wurtzite AlN in P63mc, Co on Al's site, charge -1, spin 3/2, about C3v symmetry, nucleus: Al with 4 N at 1.84 to 1.91 Å, 3.11 Å from the atom with the most spin, mean of 6 alike
functional: DD-PBE0 on HSE06 geometries
quadrupole coupling eQVzz/h of ²⁷Al: -4.67 MHz
net spin on the atom (in its Voronoi cell): 0.006 electrons

α-aluminum oxide, nearest-neighbor C_Al–Zn_Al pair, charge -1, spin 1/2, about C1 symmetry, nucleus: Al with 6 O at 1.75 to 2.12 Å, 3.09 Å from the atom with the most spin
functional: DD-PBE0 on HSE06 geometries
remark: the sign means little, as η is near 1
quadrupole coupling eQVzz/h of ²⁷Al: -7.87 MHz